Relaxed structures from a DFT study of the reaction O-AlMe2* + H2O2 → O-AlMe(OMe)* + H2O (oxidant's insertion; following O-H* + AlMe3 → O-AlMe2* + CH4; the grafted Al is bonded to one O and one OH of the surface) on α-cristobalite SiO2(101) with 4.9 single silanols per nm²

They can include metastable forms, forms that only their symmetry keeps from distorting, and reference structures, such as a clean host or a free molecule. Many lattices were held, and may come from another functional. Learned potentials proposed many of the starting structures, and made any amorphous part.

A slab (1 Al, 2 C, 23 H, 66 O and 32 Si atoms), relaxed in r2SCAN+rVV10 with the first 40 atoms held:
124
Lattice="12.8567 0 0 -2.0524 12.6918 0 0 0 25" pbc="T T F"
H 7.08 2.814 6
H 3.353 5.987 6
H -0.375 9.16 6
H 8.755 12.333 6
H 1.73 0.184 6.474
H 10.859 3.357 6.474
H 7.132 6.53 6.474
H 3.405 9.703 6.474
O 5.86 1.102 7.332
O 2.133 4.275 7.332
O 11.262 7.448 7.332
O 7.535 10.621 7.332
Si 6.589 2.542 7.355
Si 2.862 5.715 7.355
Si -0.866 8.888 7.355
Si 8.264 12.061 7.355
Si 2.254 0.295 7.843
O 9.267 0.518 7.774
Si 11.383 3.467 7.843
O 5.539 3.691 7.774
Si 7.656 6.64 7.843
O 1.812 6.864 7.774
Si 3.929 9.813 7.843
O 10.941 10.037 7.774
O 0 2.816 7.898
O 9.129 5.989 7.898
O 5.402 9.162 7.898
O 1.675 12.335 7.898
Si 5.232 0.017 8.345
O 2.383 1.84 8.29
Si 1.505 3.19 8.345
O 11.512 5.013 8.29
Si 10.634 6.363 8.345
O 7.785 8.186 8.29
Si 6.907 9.536 8.345
O 4.058 11.358 8.29
O 7.806 2.577 8.414
O 4.078 5.75 8.414
O 0.351 8.923 8.414
O 9.481 12.096 8.414
Si 1.648 8.064 8.849
Si 9.106 1.72 8.855
O 10.408 2.675 8.866
Si 5.378 4.892 8.854
O 6.681 5.848 8.866
O 2.955 9.015 8.867
Si 10.785 11.238 8.856
O -0.776 12.199 8.863
O 5.244 0.675 9.819
O 1.529 3.84 9.817
O 10.648 7.009 9.824
O 6.913 10.168 9.828
O 1.419 7.462 10.329
O 8.925 1.155 10.362
O 5.183 4.324 10.354
O 10.626 10.659 10.357
O 0.07 2.168 11.222
O 9.201 5.338 11.232
O 1.762 11.67 11.204
Si 4.563 0.408 11.257
Si 0.851 3.588 11.252
Si 9.986 6.757 11.268
O 5.496 8.501 11.294
Si 6.275 9.919 11.285
O 3.548 1.609 11.624
O -0.175 4.79 11.583
O 8.967 7.958 11.628
O 5.253 11.128 11.627
Si 9.407 1.367 11.897
Si 5.655 4.524 11.892
Si 1.916 7.672 11.854
Si -1.735 10.876 11.89
O 7.131 3.916 12.127
O 3.382 7.021 12.053
O 10.876 0.759 12.152
O 2.078 9.23 12.217
O -0.268 10.276 12.162
O 9.507 2.93 12.289
O 5.767 6.085 12.293
O -1.65 12.448 12.254
O 5.748 0.445 12.372
Si 12.429 1.131 12.373
O 2.009 3.614 12.379
Si 8.672 4.31 12.377
O 11.147 6.773 12.394
Si 4.904 7.447 12.378
O 7.461 9.969 12.379
Si 1.297 10.645 12.396
Si -0.393 5.902 12.743
Si 5.018 12.295 12.715
O 8.35 0.57 12.841
Si 3.322 2.749 12.758
O 4.612 3.724 12.836
O 0.88 6.898 12.831
Si 8.785 9.113 12.752
O 10.059 10.096 12.832
O -0.186 1.824 13.83
O 8.869 5.023 13.831
O 5.099 8.139 13.837
O 1.689 11.309 13.784
H 0.728 1.788 14.156
O 2.924 2.098 14.191
H 9.773 5.02 14.179
O -0.737 5.168 14.156
H 8.48 7.467 14.239
O 8.497 8.432 14.21
O 4.652 11.574 14.168
H -0.388 4.279 14.291
H 4.365 8.196 14.461
H 3.518 1.476 14.632
H 5.376 10.994 14.583
H 6.884 9.411 14.808
Al 2.913 11.352 15.039
O 7.651 11.13 15.122
H 2.735 8.787 15.26
O 6.549 10.201 15.288
H 5.212 1.201 15.617
C 3.111 9.595 15.906
H 8.109 11.018 15.968
C 4.838 0.297 16.118
H 4.129 9.347 16.231
H 3.827 0.509 16.489
H 2.494 9.538 16.811
H 5.462 0.201 17.016

A slab (1 Al, 2 C, 23 H, 66 O and 32 Si atoms), relaxed in r2SCAN+rVV10 with the first 40 atoms held:
124
Lattice="12.8567 0 0 -2.0524 12.6918 0 0 0 25" pbc="T T F"
H 7.08 2.814 6
H 3.353 5.987 6
H -0.375 9.16 6
H 8.755 12.333 6
H 1.73 0.184 6.474
H 10.859 3.357 6.474
H 7.132 6.53 6.474
H 3.405 9.703 6.474
O 5.86 1.102 7.332
O 2.133 4.275 7.332
O 11.262 7.448 7.332
O 7.535 10.621 7.332
Si 6.589 2.542 7.355
Si 2.862 5.715 7.355
Si -0.866 8.888 7.355
Si 8.264 12.061 7.355
Si 2.254 0.295 7.843
O 9.267 0.518 7.774
Si 11.383 3.467 7.843
O 5.539 3.691 7.774
Si 7.656 6.64 7.843
O 1.812 6.864 7.774
Si 3.929 9.813 7.843
O 10.941 10.037 7.774
O 0 2.816 7.898
O 9.129 5.989 7.898
O 5.402 9.162 7.898
O 1.675 12.335 7.898
Si 5.232 0.017 8.345
O 2.383 1.84 8.29
Si 1.505 3.19 8.345
O 11.512 5.013 8.29
Si 10.634 6.363 8.345
O 7.785 8.186 8.29
Si 6.907 9.536 8.345
O 4.058 11.358 8.29
O 7.806 2.577 8.414
O 4.078 5.75 8.414
O 0.351 8.923 8.414
O 9.481 12.096 8.414
Si 9.107 1.722 8.854
O 10.409 2.676 8.866
Si 5.377 4.891 8.853
O 6.679 5.849 8.865
Si 1.645 8.062 8.85
O 2.955 9.013 8.867
Si 10.788 11.238 8.856
O -0.775 12.202 8.863
O 5.233 0.67 9.822
O 1.527 3.86 9.806
O 10.659 7.013 9.821
O 6.915 10.151 9.844
O 5.193 4.297 10.346
O 1.386 7.468 10.326
O 8.927 1.162 10.364
O 10.647 10.663 10.361
O 0.082 2.177 11.203
Si 0.846 3.606 11.237
O 9.185 5.352 11.217
Si 4.561 0.418 11.266
Si 9.988 6.76 11.258
O 5.466 8.522 11.326
Si 6.273 9.918 11.305
O 1.773 11.674 11.25
O 3.543 1.618 11.629
O -0.195 4.794 11.568
O 8.972 7.971 11.603
O 5.279 11.148 11.657
Si 1.909 7.66 11.846
Si 9.423 1.39 11.892
Si 5.66 4.516 11.883
Si -1.721 10.893 11.896
O 3.37 6.985 11.973
O 10.888 0.777 12.148
O 7.137 3.915 12.14
O 5.773 6.083 12.246
O 2.073 9.216 12.218
O -0.262 10.293 12.205
O 9.525 2.954 12.278
O -1.641 12.466 12.252
O 5.763 0.477 12.363
Si 12.443 1.152 12.366
O 2.011 3.65 12.353
Si 8.676 4.325 12.371
O 11.136 6.776 12.395
Si 4.87 7.42 12.366
O 7.443 9.935 12.429
Si 1.313 10.634 12.434
Si 3.309 2.773 12.748
Si -0.403 5.899 12.738
Si 8.802 9.106 12.74
Si 5.032 12.335 12.718
O 8.37 0.601 12.849
O 4.616 3.725 12.835
O 0.874 6.886 12.828
O 10.047 10.122 12.822
O -0.167 1.864 13.812
O 8.899 5.048 13.819
O 1.716 11.275 13.832
O 4.856 7.988 13.875
H 0.747 1.829 14.14
O -0.759 5.154 14.142
O 2.871 2.136 14.175
H 9.805 5.003 14.162
H 8.677 7.428 14.24
O 8.598 8.391 14.202
O 4.653 11.665 14.194
H -0.405 4.265 14.275
H 5.614 8.454 14.255
H 5.32 11.064 14.636
H 3.48 1.567 14.665
Al 2.904 11.532 15.089
H 5.223 1.449 15.394
O 6.111 9.852 15.418
H 7.943 9.451 15.473
H 3.518 9.076 15.736
O 7.429 10.145 15.946
C 4.872 0.59 15.982
H 5.596 9.641 16.217
C 3.185 9.981 16.259
H 3.9 0.847 16.423
H 2.238 9.708 16.74
H 5.561 0.546 16.836
H 3.869 10.191 17.095

A slab (1 Al, 2 C, 23 H, 66 O and 32 Si atoms), relaxed in r2SCAN+rVV10 with the first 40 atoms held:
124
Lattice="12.8567 0 0 -2.0524 12.6918 0 0 0 25" pbc="T T F"
H 7.08 2.814 6
H 3.353 5.987 6
H -0.375 9.16 6
H 8.755 12.333 6
H 1.73 0.184 6.474
H 10.859 3.357 6.474
H 7.132 6.53 6.474
H 3.405 9.703 6.474
O 5.86 1.102 7.332
O 2.133 4.275 7.332
O 11.262 7.448 7.332
O 7.535 10.621 7.332
Si 6.589 2.542 7.355
Si 2.862 5.715 7.355
Si -0.866 8.888 7.355
Si 8.264 12.061 7.355
Si 2.254 0.295 7.843
O 9.267 0.518 7.774
Si 11.383 3.467 7.843
O 5.539 3.691 7.774
Si 7.656 6.64 7.843
O 1.812 6.864 7.774
Si 3.929 9.813 7.843
O 10.941 10.037 7.774
O 0 2.816 7.898
O 9.129 5.989 7.898
O 5.402 9.162 7.898
O 1.675 12.335 7.898
Si 5.232 0.017 8.345
O 2.383 1.84 8.29
Si 1.505 3.19 8.345
O 11.512 5.013 8.29
Si 10.634 6.363 8.345
O 7.785 8.186 8.29
Si 6.907 9.536 8.345
O 4.058 11.358 8.29
O 7.806 2.577 8.414
O 4.078 5.75 8.414
O 0.351 8.923 8.414
O 9.481 12.096 8.414
Si 1.648 8.064 8.85
Si 9.107 1.721 8.854
O 10.409 2.676 8.866
Si 5.377 4.891 8.852
O 6.68 5.848 8.865
O 2.955 9.016 8.866
Si 10.786 11.238 8.855
O -0.776 12.201 8.863
O 5.238 0.683 9.814
O 1.53 3.845 9.815
O 10.649 7.014 9.821
O 6.907 10.153 9.838
O 5.187 4.3 10.344
O 1.418 7.469 10.332
O 8.929 1.159 10.364
O 10.636 10.658 10.357
O 0.064 2.186 11.223
O 9.185 5.356 11.223
O 1.76 11.681 11.206
Si 4.555 0.423 11.25
Si 0.849 3.604 11.251
Si 9.981 6.768 11.263
O 5.447 8.537 11.33
Si 6.268 9.927 11.301
O 3.538 1.621 11.618
O -0.173 4.808 11.578
O 8.967 7.974 11.621
O 5.268 11.162 11.629
Si 9.417 1.389 11.893
Si 5.659 4.522 11.878
Si 1.918 7.679 11.857
Si -1.731 10.889 11.89
O 7.133 3.91 12.128
O 3.379 7.021 12.054
O 10.879 0.772 12.165
O 5.781 6.088 12.236
O 2.08 9.239 12.219
O -0.266 10.292 12.182
O -1.645 12.463 12.24
O 9.522 2.953 12.275
O 5.748 0.473 12.355
Si 12.435 1.145 12.373
O 2.006 3.628 12.379
Si 8.669 4.324 12.37
O 11.137 6.779 12.393
Si 4.903 7.433 12.398
O 7.453 9.966 12.4
Si 1.304 10.656 12.401
Si -0.397 5.916 12.741
Si 5.022 12.335 12.703
Si 3.32 2.763 12.754
O 4.613 3.733 12.83
O 0.871 6.915 12.832
Si 8.788 9.121 12.752
O 10.049 10.123 12.829
O 8.358 0.606 12.851
O -0.172 1.829 13.833
O 8.872 5.036 13.824
O 1.714 11.327 13.783
O 5.146 7.963 13.902
H 0.744 1.795 14.153
O 2.924 2.107 14.186
H 9.779 5.036 14.164
O -0.745 5.178 14.151
H 8.517 7.458 14.226
O 8.58 8.423 14.218
O 4.669 11.651 14.178
H -0.373 4.3 14.298
H 4.491 8.454 14.411
H 3.52 1.487 14.625
H 5.475 11.349 14.703
Al 2.925 11.377 15.049
H 2.799 8.802 15.284
H 7.37 9.143 15.328
O 6.91 10.97 15.307
H 5.213 1.231 15.628
C 3.162 9.63 15.91
O 6.77 9.659 15.918
H 7.279 11.483 16.039
C 4.854 0.322 16.132
H 4.184 9.402 16.237
H 3.849 0.529 16.52
H 2.547 9.576 16.817
H 5.492 0.225 17.019

A slab (1 Al, 2 C, 23 H, 66 O and 32 Si atoms), relaxed in r2SCAN+rVV10 with the first 40 atoms held:
124
Lattice="12.8567 0 0 -2.0524 12.6918 0 0 0 25" pbc="T T F"
H 7.08 2.814 6
H 3.353 5.987 6
H -0.375 9.16 6
H 8.755 12.333 6
H 1.73 0.184 6.474
H 10.859 3.357 6.474
H 7.132 6.53 6.474
H 3.405 9.703 6.474
O 5.86 1.102 7.332
O 2.133 4.275 7.332
O 11.262 7.448 7.332
O 7.535 10.621 7.332
Si 6.589 2.542 7.355
Si 2.862 5.715 7.355
Si -0.866 8.888 7.355
Si 8.264 12.061 7.355
Si 2.254 0.294 7.843
O 9.266 0.518 7.774
Si 11.383 3.467 7.843
O 5.539 3.691 7.774
Si 7.656 6.64 7.843
O 1.812 6.864 7.774
Si 3.929 9.813 7.843
O 10.942 10.037 7.774
O 0 2.816 7.898
O 9.129 5.989 7.898
O 5.402 9.162 7.898
O 1.675 12.335 7.898
Si 5.232 0.017 8.345
O 2.383 1.84 8.29
Si 1.505 3.19 8.345
O 11.512 5.013 8.29
Si 10.634 6.363 8.345
O 7.785 8.186 8.29
Si 6.907 9.536 8.345
O 4.058 11.358 8.29
O 7.806 2.577 8.414
O 4.078 5.75 8.414
O 0.351 8.923 8.414
O 9.48 12.096 8.414
Si 1.648 8.064 8.848
Si 9.107 1.72 8.856
O 10.409 2.675 8.866
Si 5.378 4.893 8.854
O 6.681 5.849 8.867
O 2.956 9.015 8.869
Si 10.785 11.238 8.857
O -0.775 12.2 8.864
O 5.244 0.672 9.821
O 1.53 3.842 9.817
O 10.647 7.012 9.823
O 6.916 10.169 9.827
O 1.418 7.462 10.328
O 8.926 1.154 10.363
O 5.183 4.327 10.356
O 10.629 10.658 10.358
O 0.072 2.171 11.224
O 9.2 5.341 11.233
O 1.758 11.676 11.213
Si 4.565 0.411 11.261
Si 0.851 3.591 11.252
Si 9.985 6.76 11.268
O 5.496 8.505 11.293
Si 6.276 9.923 11.282
O 3.554 1.615 11.627
O -0.173 4.794 11.583
O 8.966 7.96 11.632
O 5.254 11.132 11.619
Si 9.408 1.368 11.898
Si 5.656 4.53 11.894
Si 1.915 7.675 11.851
Si -1.735 10.878 11.892
O 7.13 3.922 12.131
O 3.382 7.023 12.05
O 10.876 0.762 12.156
O 2.079 9.233 12.211
O -0.269 10.277 12.17
O 9.505 2.932 12.289
O 5.767 6.091 12.297
O -1.65 12.45 12.252
O 5.749 0.444 12.375
Si 12.43 1.133 12.374
O 2.011 3.619 12.378
Si 8.672 4.313 12.378
O 11.147 6.777 12.392
Si 4.903 7.452 12.377
O 7.461 9.976 12.378
Si 1.297 10.646 12.401
Si -0.393 5.907 12.743
Si 5.022 12.293 12.713
O 8.351 0.572 12.841
Si 3.324 2.756 12.759
O 4.613 3.732 12.839
O 0.88 6.902 12.831
Si 8.782 9.118 12.753
O 10.058 10.098 12.833
O -0.179 1.824 13.831
O 8.871 5.024 13.833
O 5.092 8.15 13.835
O 1.694 11.298 13.794
H 0.736 1.788 14.153
O 2.926 2.107 14.193
H 9.777 5.021 14.176
O -0.74 5.176 14.156
H 8.482 7.475 14.248
O 8.489 8.441 14.212
O 4.661 11.565 14.162
H -0.38 4.292 14.299
H 4.356 8.202 14.456
H 3.526 1.494 14.639
H 5.385 10.984 14.575
H 6.918 9.41 14.83
Al 2.925 11.358 15.041
O 7.648 11.144 15.12
H 2.732 8.8 15.331
O 6.559 10.201 15.293
H 5.233 1.213 15.557
C 3.128 9.622 15.947
H 8.074 11.086 15.988
C 4.865 0.323 16.087
H 4.153 9.375 16.252
H 3.86 0.546 16.467
H 2.533 9.592 16.868
H 5.502 0.25 16.978

A slab (1 Al, 2 C, 21 H, 64 O and 32 Si atoms), relaxed in r2SCAN+rVV10 with the first 40 atoms held:
120
Lattice="12.8567 0 0 -2.0524 12.6918 0 0 0 25" pbc="T T F"
H 7.08 2.814 6
H 3.353 5.987 6
H -0.375 9.16 6
H 8.755 12.333 6
H 1.73 0.184 6.474
H 10.859 3.357 6.474
H 7.132 6.53 6.474
H 3.405 9.703 6.474
O 5.86 1.102 7.332
O 2.133 4.275 7.332
O 11.262 7.448 7.332
O 7.535 10.621 7.332
Si 6.589 2.542 7.355
Si 2.862 5.715 7.355
Si -0.866 8.888 7.355
Si 8.264 12.061 7.355
Si 2.254 0.294 7.843
O 9.266 0.518 7.774
Si 11.383 3.467 7.843
O 5.539 3.691 7.774
Si 7.656 6.64 7.843
O 1.812 6.864 7.774
Si 3.929 9.813 7.843
O 10.942 10.037 7.774
O 0 2.816 7.898
O 9.129 5.989 7.898
O 5.402 9.162 7.898
O 1.675 12.335 7.898
Si 5.232 0.017 8.345
O 2.383 1.84 8.29
Si 1.505 3.19 8.345
O 11.512 5.013 8.29
Si 10.634 6.363 8.345
O 7.785 8.186 8.29
Si 6.907 9.536 8.345
O 4.058 11.358 8.29
O 7.806 2.577 8.414
O 4.078 5.75 8.414
O 0.351 8.923 8.414
O 9.48 12.096 8.414
Si 9.102 1.72 8.845
Si 5.38 4.894 8.849
O 10.41 2.67 8.867
O 6.682 5.848 8.868
Si 1.65 8.069 8.865
O 2.96 9.014 8.865
Si 10.775 11.238 8.853
O -0.774 12.191 8.868
O 5.286 0.64 9.831
O 1.56 3.792 9.846
O 10.674 7 9.825
O 6.922 10.165 9.829
O 8.858 1.147 10.331
O 5.195 4.311 10.349
O 10.53 10.68 10.348
O 1.449 7.544 10.383
O 0.068 2.11 11.213
O 9.241 5.296 11.209
O 1.821 11.563 11.173
Si 4.632 0.292 11.261
Si 0.889 3.503 11.28
Si 10.015 6.72 11.265
O 5.516 8.469 11.264
Si 6.28 9.901 11.283
O 3.561 1.474 11.596
O -0.1 4.721 11.637
O 8.987 7.908 11.622
O 5.252 11.093 11.64
Si 9.384 1.325 11.847
Si 5.693 4.505 11.877
Si 1.919 7.717 11.931
Si 11.054 10.835 11.872
O 10.843 0.653 11.985
O -0.326 10.216 11.997
O 7.168 3.905 12.119
O 3.398 7.098 12.121
O 9.552 2.884 12.247
Si 12.36 1.073 12.326
O 5.753 6.053 12.306
O -1.697 12.393 12.318
O 5.762 0.345 12.414
O 2.043 3.429 12.43
Si 8.723 4.265 12.355
O 11.176 6.711 12.39
Si 4.943 7.454 12.398
O 2.003 9.253 12.422
O 7.46 9.921 12.386
Si 1.186 10.657 12.383
Si 3.416 2.633 12.69
O 8.349 0.579 12.827
O 4.656 3.652 12.804
Si -0.361 5.854 12.768
Si 8.761 9.042 12.761
O 10.042 10.027 12.844
Si 5.067 12.224 12.793
O 0.898 6.859 12.857
O 12.505 1.857 13.749
O 1.3 11.5 13.725
O 8.945 4.957 13.816
O 5.114 8.125 13.866
O 3.349 1.841 14.173
H 9.853 4.93 14.152
O -0.711 5.112 14.177
H 6.017 8.258 14.187
O 8.411 8.328 14.181
H -0.424 4.193 14.255
H 8.719 7.423 14.309
O 4.993 11.577 14.269
H 4.441 10.798 14.395
H -0.115 1.32 14.518
H 3.938 2.232 14.835
H -1.562 12.25 15.026
Al 1.028 12.668 14.981
C -0.799 12.656 15.7
H 5.51 0.368 15.843
H 0.932 0.946 16.077
C 4.52 0.206 16.281
H -0.815 12.003 16.581
H 2.56 12.008 16.916
H 4.324 1.035 16.976

A slab (1 Al, 2 C, 21 H, 65 O and 32 Si atoms), relaxed in r2SCAN+rVV10 with the first 40 atoms held:
121
Lattice="12.8567 0 0 -2.0524 12.6918 0 0 0 25" pbc="T T F"
H 7.08 2.814 6
H 3.353 5.987 6
H -0.375 9.16 6
H 8.755 12.333 6
H 1.73 0.184 6.474
H 10.859 3.357 6.474
H 7.132 6.53 6.474
H 3.405 9.703 6.474
O 5.86 1.102 7.332
O 2.133 4.275 7.332
O 11.262 7.448 7.332
O 7.535 10.621 7.332
Si 6.589 2.542 7.355
Si 2.862 5.715 7.355
Si -0.866 8.888 7.355
Si 8.264 12.061 7.355
Si 2.254 0.295 7.843
O 9.267 0.518 7.774
Si 11.383 3.467 7.843
O 5.539 3.691 7.774
Si 7.656 6.64 7.843
O 1.812 6.864 7.774
Si 3.929 9.813 7.843
O 10.941 10.037 7.774
O 0 2.816 7.898
O 9.129 5.989 7.898
O 5.402 9.162 7.898
O 1.675 12.335 7.898
Si 5.232 0.017 8.345
O 2.383 1.84 8.29
Si 1.505 3.19 8.345
O 11.512 5.013 8.29
Si 10.634 6.363 8.345
O 7.785 8.186 8.29
Si 6.907 9.536 8.345
O 4.058 11.358 8.29
O 7.806 2.577 8.414
O 4.078 5.75 8.414
O 0.351 8.923 8.414
O 9.481 12.096 8.414
Si 9.107 1.72 8.856
O 10.407 2.675 8.867
Si 5.378 4.894 8.857
O 6.682 5.849 8.864
Si 1.65 8.063 8.851
O 2.953 9.021 8.865
Si 10.783 11.237 8.857
O -0.775 12.196 8.864
O 5.215 0.673 9.818
O 1.517 3.843 9.816
O 10.648 7.005 9.824
O 6.939 10.189 9.818
O 1.456 7.458 10.335
O 8.924 1.15 10.365
O 5.194 4.349 10.367
O 10.604 10.655 10.354
O 0.049 2.199 11.242
O 9.177 5.356 11.245
O 5.449 8.527 11.202
Si 6.252 9.93 11.245
Si 4.52 0.471 11.26
Si 0.833 3.62 11.255
Si 9.966 6.774 11.261
O 1.682 11.753 11.274
O 3.554 1.709 11.61
O -0.192 4.833 11.563
O 8.946 7.987 11.581
O 5.222 11.139 11.569
Si 9.394 1.373 11.902
Si 5.639 4.573 11.911
Si 1.911 7.718 11.868
Si 11.069 10.88 11.895
O 3.386 7.113 12.143
O 10.862 0.786 12.189
O 7.108 3.961 12.182
O 2.041 9.29 12.172
O -0.326 10.275 12.185
O -1.686 12.453 12.24
O 5.742 0.49 12.34
O 9.464 2.935 12.288
O 5.769 6.142 12.292
Si 12.423 1.152 12.392
O 1.982 3.671 12.386
Si 8.659 4.33 12.397
O 11.116 6.803 12.399
Si 4.925 7.514 12.365
O 7.391 9.963 12.392
Si 1.229 10.673 12.42
Si 4.988 12.306 12.647
Si -0.41 5.939 12.73
Si 8.725 9.103 12.738
O 8.334 0.55 12.838
Si 3.298 2.811 12.788
O 0.855 6.944 12.823
O 9.987 10.106 12.828
O 4.579 3.809 12.857
O -0.159 1.825 13.848
O 5.156 8.279 13.798
O 8.914 5.021 13.853
O 1.593 11.258 13.85
O -0.756 5.199 14.14
O 4.558 11.515 14.078
H 0.762 1.793 14.16
O 2.935 2.129 14.195
H 9.83 4.989 14.17
H 6.051 8.195 14.161
O 8.365 8.375 14.15
H 4.925 10.618 14.184
H -0.341 4.345 14.312
H 8.738 7.499 14.309
H 3.619 1.527 14.632
Al 2.818 11.653 15.005
H 6.677 1.539 15.214
O 4.776 0.68 15.256
C 5.763 1.523 15.823
H 5.377 2.546 15.872
H 3.433 9.445 16.15
C 3.121 10.441 16.485
H 6.028 1.205 16.838
H 2.209 10.295 17.073
H 3.889 10.802 17.177

A slab (1 Al, 2 C, 21 H, 65 O and 32 Si atoms), relaxed in r2SCAN+rVV10 with the first 40 atoms held:
121
Lattice="12.8567 0 0 -2.0524 12.6918 0 0 0 25" pbc="T T F"
H 7.08 2.814 6
H 3.353 5.987 6
H -0.375 9.16 6
H 8.755 12.333 6
H 1.73 0.184 6.474
H 10.859 3.357 6.474
H 7.132 6.53 6.474
H 3.405 9.703 6.474
O 5.86 1.102 7.332
O 2.133 4.275 7.332
O 11.262 7.448 7.332
O 7.535 10.621 7.332
Si 6.589 2.542 7.355
Si 2.862 5.715 7.355
Si -0.866 8.888 7.355
Si 8.264 12.061 7.355
Si 2.254 0.295 7.843
O 9.267 0.518 7.774
Si 11.383 3.467 7.843
O 5.539 3.691 7.774
Si 7.656 6.64 7.843
O 1.812 6.864 7.774
Si 3.929 9.813 7.843
O 10.941 10.037 7.774
O 0 2.816 7.898
O 9.129 5.989 7.898
O 5.402 9.162 7.898
O 1.675 12.335 7.898
Si 5.232 0.017 8.345
O 2.383 1.84 8.29
Si 1.505 3.19 8.345
O 11.512 5.013 8.29
Si 10.634 6.363 8.345
O 7.785 8.186 8.29
Si 6.907 9.536 8.345
O 4.058 11.358 8.29
O 7.806 2.577 8.414
O 4.078 5.75 8.414
O 0.351 8.923 8.414
O 9.481 12.096 8.414
Si 1.645 8.063 8.847
Si 9.107 1.72 8.856
O 10.408 2.675 8.867
Si 5.378 4.895 8.858
O 6.682 5.849 8.865
O 2.954 9.014 8.868
Si 10.784 11.237 8.855
O -0.774 12.198 8.863
O 5.227 0.672 9.82
O 1.532 3.844 9.815
O 10.652 7.008 9.822
O 6.945 10.153 9.837
O 1.397 7.454 10.319
O 8.929 1.154 10.368
O 5.188 4.36 10.373
O 10.617 10.656 10.351
O 0.074 2.177 11.219
O 9.193 5.347 11.235
Si 4.548 0.433 11.263
Si 0.854 3.598 11.252
Si 9.983 6.766 11.264
O 5.465 8.518 11.273
Si 6.301 9.903 11.288
O 1.749 11.694 11.255
O 3.555 1.644 11.633
O -0.18 4.797 11.571
O 8.966 7.973 11.604
O 5.279 11.125 11.604
Si 1.901 7.668 11.839
Si 9.416 1.376 11.901
Si 5.64 4.55 11.918
Si -1.754 10.879 11.886
O 3.372 7.013 12.005
O 10.884 0.781 12.171
O 7.119 3.952 12.157
O 2.066 9.229 12.184
O -0.291 10.262 12.153
O -1.647 12.452 12.236
O 5.769 0.467 12.344
O 9.485 2.938 12.293
Si 12.447 1.141 12.378
O 2.005 3.636 12.381
Si 8.667 4.328 12.386
O 5.741 6.11 12.361
O 11.141 6.777 12.391
Si 4.875 7.472 12.357
O 7.437 9.921 12.432
Si 1.269 10.628 12.403
Si -0.4 5.903 12.737
Si 5.028 12.303 12.662
O 8.362 0.561 12.848
Si 3.309 2.764 12.794
O 0.876 6.897 12.828
Si 8.792 9.083 12.781
O 10.025 10.125 12.824
O 4.6 3.749 12.856
O -0.145 1.829 13.83
O 8.885 5.032 13.841
O 4.986 8.276 13.782
O 1.63 11.223 13.831
O -0.747 5.162 14.145
O 4.602 11.532 14.105
H 0.772 1.787 14.153
O 2.939 2.104 14.211
H 9.797 5.037 14.17
H 8.586 7.408 14.24
O 8.637 8.371 14.224
H 5.018 10.662 14.242
H -0.378 4.281 14.287
H 4.897 7.769 14.594
H 3.614 1.498 14.653
Al 2.843 11.615 14.994
H 6.355 1.944 15.056
O 4.764 0.63 15.295
C 5.757 1.475 15.849
H 3.382 9.359 16.078
H 5.282 2.269 16.434
C 3.146 10.365 16.447
H 6.435 0.923 16.512
H 2.249 10.254 17.065
H 3.957 10.661 17.121

A slab (1 Al, 2 C, 21 H, 65 O and 32 Si atoms), relaxed in r2SCAN+rVV10 with the first 40 atoms held:
121
Lattice="12.8567 0 0 -2.0524 12.6918 0 0 0 25" pbc="T T F"
H 7.08 2.814 6
H 3.353 5.987 6
H -0.375 9.16 6
H 8.755 12.333 6
H 1.73 0.184 6.474
H 10.859 3.357 6.474
H 7.132 6.53 6.474
H 3.405 9.703 6.474
O 5.86 1.102 7.332
O 2.133 4.275 7.332
O 11.262 7.448 7.332
O 7.535 10.621 7.332
Si 6.589 2.542 7.355
Si 2.862 5.715 7.355
Si -0.866 8.888 7.355
Si 8.264 12.061 7.355
Si 2.254 0.295 7.843
O 9.267 0.518 7.774
Si 11.383 3.467 7.843
O 5.539 3.691 7.774
Si 7.656 6.64 7.843
O 1.812 6.864 7.774
Si 3.929 9.813 7.843
O 10.941 10.037 7.774
O 0 2.816 7.898
O 9.129 5.989 7.898
O 5.402 9.162 7.898
O 1.675 12.335 7.898
Si 5.232 0.017 8.345
O 2.383 1.84 8.29
Si 1.505 3.19 8.345
O 11.512 5.013 8.29
Si 10.634 6.363 8.345
O 7.785 8.186 8.29
Si 6.907 9.536 8.345
O 4.058 11.358 8.29
O 7.806 2.577 8.414
O 4.078 5.75 8.414
O 0.351 8.923 8.414
O 9.481 12.096 8.414
Si 9.106 1.72 8.85
Si 1.648 8.063 8.849
O 10.408 2.675 8.867
Si 5.376 4.893 8.856
O 6.682 5.846 8.865
O 2.953 9.018 8.867
Si 10.785 11.238 8.854
O -0.774 12.199 8.863
O 5.258 0.67 9.822
O 1.536 3.842 9.818
O 10.624 6.999 9.83
O 6.935 10.159 9.833
O 8.919 1.135 10.349
O 1.421 7.46 10.328
O 5.17 4.329 10.356
O 10.626 10.667 10.356
Si 4.56 0.406 11.247
O 0.06 2.188 11.212
O 1.749 11.675 11.197
Si 0.851 3.602 11.253
O 9.185 5.367 11.3
Si 9.976 6.783 11.293
O 5.488 8.479 11.259
Si 6.281 9.884 11.277
O 3.551 1.607 11.611
O -0.164 4.808 11.585
O 8.977 8.005 11.644
O 5.246 11.103 11.594
Si 9.415 1.366 11.874
Si 5.65 4.524 11.894
Si 1.928 7.67 11.851
Si -1.746 10.899 11.888
O 3.393 7.028 12.047
O 10.88 0.753 12.135
O 7.117 3.887 12.104
O 2.074 9.237 12.199
O -0.283 10.283 12.167
O -1.63 12.474 12.236
O 9.501 2.926 12.252
O 5.77 6.079 12.308
O 5.741 0.422 12.376
Si 12.429 1.146 12.36
O 2.006 3.607 12.387
Si 8.649 4.297 12.399
O 11.16 6.795 12.394
Si 4.916 7.451 12.396
O 7.422 9.951 12.419
Si 1.282 10.638 12.374
Si -0.387 5.919 12.749
Si 5.032 12.288 12.652
O 8.361 0.551 12.821
Si 3.321 2.742 12.751
O 4.604 3.72 12.837
O 0.888 6.914 12.836
Si 8.785 9.137 12.797
O 10.034 10.158 12.835
O -0.204 1.843 13.818
O 5.132 8.119 13.843
O 1.684 11.302 13.775
O 8.781 4.906 13.894
O 4.68 11.541 14.129
H 0.702 1.805 14.16
O 2.95 2.038 14.172
H 9.666 5.113 14.219
O -0.706 5.187 14.164
H -0.424 4.27 14.267
O 8.658 8.508 14.279
H 4.42 8.626 14.335
H 3.396 1.218 14.415
H 5.318 10.861 14.403
H 7.901 7.939 14.452
Al 2.954 11.153 14.953
O 3.411 9.487 15.228
H 1.632 8.392 15.273
H 3.068 7.578 15.923
C 2.551 8.539 15.853
H 4.958 0.762 16.097
C 2.771 12.412 16.416
H 2.282 8.858 16.867
H 1.786 12.355 16.892
H 3.514 12.242 17.202
